Zn<sub>6</sub>Ga<sub>2</sub>Sb<sub>4</sub>Te<sub>5</sub> (space group P2<sub>1</sub>), gap: HSE06, wavelength: 1550, height: 310 by MPB, on r2SCAN+rVV10 with the gap of HSE06 => smallest centre-to-centre separation of a waveguide pair at λ = 1550 nm 1113 nm